compound, space group, functional, EFG V_zz (N) [×10²¹ V/m²], N-site field-gradient asymmetry parameter, magnitude of the N quadrupole coupling constant [MHz], highest NQR transition frequency for N [MHz], EFG V_zz (Cd) [×10²¹ V/m²], Cd-site field-gradient asymmetry parameter
C10H10CdCl4N2, C2/c, r²SCAN+rVV10, 1.62, 0.13, 0.801, 0.627, 3.08, 0.54